crystal, space group, case, theory, remark, result
C2GeInSc4, P-6m2, "(11-20) surface plane, 4.9 Å thick", r²SCAN, doubtful, electronic DOS in a window of about ±0.2 eV centered on the Fermi energy 0.299 states/eV per atom
Ir3Nb, P63/mmc, -, PBEsol, -, electronic DOS in a window of about ±0.2 eV centered on the Fermi energy 0.373 states/eV per atom
AgAuCuSn, -, "(010) slab, about 9 Å thick, orientation given in the ordered crystal's axes, with palladium in place of the outermost silver", HSE06, doubtful, electronic DOS in a window of about ±0.2 eV centered on the Fermi energy 0.292 states/eV per atom
Cr4Ru, -, "(100) slab, slab thickness ca. 10 Å, Miller indices {210} in the underlying cubic lattice, Mn substitution at the outermost Cr positions", r²SCAN, doubtful, electronic DOS in a window of about ±0.2 eV centered on the Fermi energy 0.579 states/eV per atom; degree of spin polarisation around EF 12.72 %; largest single-site spin moment (m_max) 4.066 μ_B
ZrTiSi, -, "(001) film, about 7 Å thick (on the ordered crystal's own axes)", MS-PBEl, -, electronic DOS in a window of about ±0.2 eV centered on the Fermi energy 1.049 states/eV per atom
AgAl2Cu2, P4/mbm, -, HISS, -, electronic DOS in a window of about ±0.2 eV centered on the Fermi energy 0.170 states/eV per atom
PdTa5, P4/mmm, "(110) surface plane, 7.0 Å thick", r2SCAN+SOC, -, electronic DOS in a window of about ±0.2 eV centered on the Fermi energy 1.205 states/eV per atom
CaScB4, P6/mmm, "(11-20) surface, 7.9 Å film", HSE06, -, electronic DOS in a window of about ±0.2 eV centered on the Fermi energy 0.205 states/eV per atom
Ag4AuPd, C2/m, "(100) surface plane, 12.8 Å thick", HSE06, -, electronic DOS in a window of about ±0.2 eV centered on the Fermi energy 0.247 states/eV per atom
CTa2, P-31m, "(10-10) surface plane, 10.9 Å thick", HSE06, -, electronic DOS in a window of about ±0.2 eV centered on the Fermi energy 0.345 states/eV per atom
GeNb3Si2Ti3, P-62m, "(10-10) surface plane, 17.7 Å thick", rev-vdW-DF2, -, electronic DOS in a window of about ±0.2 eV centered on the Fermi energy 0.729 states/eV per atom
Au2Cu8Ge, C2/m, "(110) surface plane, 9.6 Å thick", HISS, -, electronic DOS in a window of about ±0.2 eV centered on the Fermi energy 0.261 states/eV per atom
LaRhSi, P213, "(001) surface plane, 12.7 Å thick", HSE12s+SOC, -, electronic DOS in a window of about ±0.2 eV centered on the Fermi energy 0.479 states/eV per atom
Hf7Zr3, Immm, -, r²SCAN, -, electronic DOS in a window of about ±0.2 eV centered on the Fermi energy 1.060 states/eV per atom
ScAuZnAl, F-43m, -, r²SCAN, -, electronic DOS in a window of about ±0.2 eV centered on the Fermi energy 0.272 states/eV per atom; Fermi-surface average of vF 8.802 10⁵ m/s
Sr2Ni3, -, "(100) film, about 8 Å thick, with Ca for the outermost Sr", HISS, "doubtful: the cells may be in different spin or electronic states, so their differences needn't come from the stated change", electronic DOS in a window of about ±0.2 eV centered on the Fermi energy 0.329 states/eV per atom
Ag4Au4Pd, I4/mmm, "(100) surface plane, 8.6 Å thick", HSE06, doubtful, electronic DOS in a window of about ±0.2 eV centered on the Fermi energy 0.297 states/eV per atom
AlGeTa4, I422, -, r²SCAN, -, electronic DOS in a window of about ±0.2 eV centered on the Fermi energy 0.551 states/eV per atom
CoFe7, I4/mmm, "(100) surface plane, 9.9 Å thick", MS0, -, electronic DOS in a window of about ±0.2 eV centered on the Fermi energy 0.763 states/eV per atom; largest single-site spin moment (m_max) 2.867 μ_B
LaPt2Ge, Cmcm, "(100) surface, 10.2 Å film", SCAN+rVV10, -, electronic DOS in a window of about ±0.2 eV centered on the Fermi energy 0.508 states/eV per atom
Co2Mn, Cmcm, "(010) surface plane, 19.0 Å thick", r²SCAN, -, electronic DOS in a window of about ±0.2 eV centered on the Fermi energy 0.992 states/eV per atom; degree of spin polarisation around EF -52.84 %; largest single-site spin moment (m_max) 3.278 μ_B
Ga3LaZn, -, "(100) slab, about 9 Å thick, with thallium in place of the outermost gallium", AM05, doubtful, electronic DOS in a window of about ±0.2 eV centered on the Fermi energy 0.371 states/eV per atom
ThCr2Si2-type Co2Si2Sm, -, "(101) surface plane, 7.2 Å thick", PBEsol, -, electronic DOS in a window of about ±0.2 eV centered on the Fermi energy 2.381 states/eV per atom; degree of spin polarisation around EF 68.85 %; largest single-site spin moment (m_max) 5.536 μ_B
Ru3Al2B2, Cmmm, "(100) surface, 7.6 Å film", PBEsol, -, electronic DOS in a window of about ±0.2 eV centered on the Fermi energy 0.545 states/eV per atom
Al2NiSr, R-3m, -, OFR2, -, electronic DOS in a window of about ±0.2 eV centered on the Fermi energy 0.754 states/eV per atom; Fermi-surface average of vF 3.889 10⁵ m/s
MoPd2, R-3m, "(0001) surface plane, 13.5 Å thick", LDA (VWN), -, electronic DOS in a window of about ±0.2 eV centered on the Fermi energy 1.109 states/eV per atom
Ge2PtRh, Pmn21, "(010) surface plane, 5.5 Å thick", PBEsol, -, electronic DOS in a window of about ±0.2 eV centered on the Fermi energy 0.655 states/eV per atom
AgAl6Cu2Ni, P3m1, -, r²SCAN, -, electronic DOS in a window of about ±0.2 eV centered on the Fermi energy 0.248 states/eV per atom
Ba2PdGe, -, "(11-20) film, about 9 Å thick (on the ordered crystal's own axes), with Au for the outermost Pd", r²SCAN, -, electronic DOS in a window of about ±0.2 eV centered on the Fermi energy 0.631 states/eV per atom
MnB4, Pnnm, "(010) surface, 8.0 Å film", LDA, -, electronic DOS in a window of about ±0.2 eV centered on the Fermi energy 0.351 states/eV per atom; largest single-site spin moment (m_max) 0.000 μ_B
AlInZr2, I4/mmm, "(100) surface plane, 8.6 Å thick", PBEsol, -, electronic DOS in a window of about ±0.2 eV centered on the Fermi energy 0.932 states/eV per atom
Al4Ni5Zr, P4/mmm, "(110) surface plane, 8.2 Å thick", LDA, -, electronic DOS in a window of about ±0.2 eV centered on the Fermi energy 0.676 states/eV per atom